Computed values

With PET-MAD-S 1.6 (machine-learned potential), we obtain for rhombohedral ordered ScGa₀.₅Al₁.₅ (R3̄m) a Voigt–Reuss–Hill shear modulus of 73.30 GPa, a Young's modulus (Voigt–Reuss–Hill average) of 176.2 GPa, a single-crystal elastic constant C11 of 196.7 GPa, a single-crystal elastic constant C12 of 50.30 GPa, a single-crystal elastic constant C13 of 51.76 GPa and a single-crystal elastic constant C33 of 184.8 GPa. Calculations on EuMg5 (C2/m) with MACE-MPA-0 (machine-learned potential) (remark: doubtful: it relaxed to a cell whose proportions differ from the given one's by over 8%) yield a Voigt–Reuss–Hill shear modulus of 10.67 GPa, a Young's modulus (Voigt–Reuss–Hill average) of 28.56 GPa, an energy difference ΔE with respect to the P6/mmm phase of 44.71 meV atom⁻¹, a Poisson's ratio (Voigt–Reuss–Hill average) of 0.338, a speed of sound (longitudinal, polycrystalline) of 3.882 km s⁻¹ and a transverse elastic wave velocity in the polycrystal of 1.919 km s⁻¹. Calculations on tetragonal Fe₄Pd₄Ni₅ (I4/m) with EAM (force field) yield a Voigt–Reuss–Hill shear modulus of 43.40 GPa, a Young's modulus (Voigt–Reuss–Hill average) of 118.8 GPa, a single-crystal elastic constant C11 of 184.2 GPa, a single-crystal elastic constant C12 of 124.2 GPa, a single-crystal elastic constant C13 of 140.5 GPa and a single-crystal elastic constant C33 of 175.7 GPa. With SevenNet-l3i5 (machine-learned potential), we obtain for Mg7Se6Te (R3m) a Voigt–Reuss–Hill shear modulus of 18.15 GPa, a Young's modulus (Voigt–Reuss–Hill average) of 47.61 GPa, a single-crystal elastic constant C11 of 72.74 GPa, a single-crystal elastic constant C12 of 31.12 GPa, a single-crystal elastic constant C13 of 25.32 GPa and a single-crystal elastic constant C33 of 70.93 GPa. With SevenNet-0 (machine-learned potential), we obtain for rhombohedral Ca₂LaAg₂Ga₇ (R3̄m) a Voigt–Reuss–Hill shear modulus of 14.81 GPa, a Young's modulus (Voigt–Reuss–Hill average) of 41.00 GPa, a single-crystal elastic constant C11 of 72.91 GPa, a single-crystal elastic constant C12 of 48.33 GPa, a single-crystal elastic constant C13 of 49.17 GPa and a single-crystal elastic constant C33 of 95.67 GPa. Calculations on tetragonal NiIn₅ (I4/mcm) with MACE-MPA-0 (machine-learned potential) yield a Voigt–Reuss–Hill shear modulus of 15.21 GPa, a Young's modulus (Voigt–Reuss–Hill average) of 41.53 GPa, an energy difference ΔE with respect to the Pmma phase of 25.72 meV atom⁻¹, a Poisson's ratio (Voigt–Reuss–Hill average) of 0.366, a speed of sound (longitudinal, polycrystalline) of 3.062 km s⁻¹ and a transverse elastic wave velocity in the polycrystal of 1.409 km s⁻¹. With SevenNet-0 (machine-learned potential), we obtain for monoclinic Sr₂BiNbO₆ (C2/m) a Voigt–Reuss–Hill shear modulus of 45.77 GPa, a Young's modulus (Voigt–Reuss–Hill average) of 122.5 GPa, a Poisson's ratio (Voigt–Reuss–Hill average) of 0.339, a speed of sound (longitudinal, polycrystalline) of 5.480 km s⁻¹, a transverse elastic wave velocity in the polycrystal of 2.708 km s⁻¹ and a Debye temperature ΘD from the average sound velocity of 365.0 K. Calculations on tetragonal NaPtTl₂F₆ (I4/mmm) with SevenNet-0 (machine-learned potential) (remark: doubtful) yield a Voigt–Reuss–Hill shear modulus of 14.68 GPa, a Young's modulus (Voigt–Reuss–Hill average) of 38.90 GPa, a Poisson's ratio (Voigt–Reuss–Hill average) of 0.325, a speed of sound (longitudinal, polycrystalline) of 2.777 km s⁻¹, a transverse elastic wave velocity in the polycrystal of 1.414 km s⁻¹ and a Debye temperature ΘD from the average sound velocity of 184.4 K. Calculations on triclinic Au₂ZnSiSeTe₃ (P1) with PET-MAD-S 1.6 (machine-learned potential) yield a Voigt–Reuss–Hill shear modulus of 10.20 GPa, a Young's modulus (Voigt–Reuss–Hill average) of 26.70 GPa, a Poisson's ratio (Voigt–Reuss–Hill average) of 0.308, a speed of sound (longitudinal, polycrystalline) of 2.344 km s⁻¹, a transverse elastic wave velocity in the polycrystal of 1.234 km s⁻¹ and a Debye temperature ΘD from the average sound velocity of 133.1 K. Calculations on tetragonal ZrMn₂P₂ (I4/mmm) with SevenNet-l3i5 (machine-learned potential) (remark: doubtful: it relaxed to a cell whose proportions differ from the given one's by over 8%) yield a Voigt–Reuss–Hill shear modulus of 54.79 GPa, a Young's modulus (Voigt–Reuss–Hill average) of 150.4 GPa, a single-crystal elastic constant C11 of 264.5 GPa, a single-crystal elastic constant C12 of 170.9 GPa, a single-crystal elastic constant C13 of 159.0 GPa and a single-crystal elastic constant C33 of 260.5 GPa. Calculations on rhombohedral YRhH₆ (R3̄m) with SevenNet-0 (machine-learned potential) yield a Voigt–Reuss–Hill shear modulus of 18.55 GPa, a Young's modulus (Voigt–Reuss–Hill average) of 51.26 GPa, a single-crystal elastic constant C11 of 95.46 GPa, a single-crystal elastic constant C12 of 58.98 GPa, a single-crystal elastic constant C13 of 52.98 GPa and a single-crystal elastic constant C33 of 135.9 GPa. Calculations on cubic MgMo₅Te₈ (F4̄3m) with MACE-MPA-0 (machine-learned potential) yield a Voigt–Reuss–Hill shear modulus of 13.27 GPa, a Young's modulus (Voigt–Reuss–Hill average) of 37.66 GPa, a single-crystal elastic constant C11 of 106.0 GPa, a single-crystal elastic constant C12 of 63.30 GPa, a single-crystal elastic constant C44 of 9.56 GPa and a Poisson's ratio (Voigt–Reuss–Hill average) of 0.419.